DFT results

Q: What does r2SCAN+rVV10 give for monoclinic Ag2CoGe2Te5 (P2_1/c)?
A: The formation energy is -0.06 eV/atom.

Q: What does DFT-r2SCAN give for Ru2B3 (P63/mmc)?
A: The theoretical density is 8.33 g cm⁻³, the energy relative to the most stable decomposition products is -28 meV per atom, the energy of cohesion is 6.59 eV/atom and the D(EF) is 0.19 per eV per atom.
Measurements on it find a density of 8.32 g/cm³ (hexagonal, theoretical density from lattice).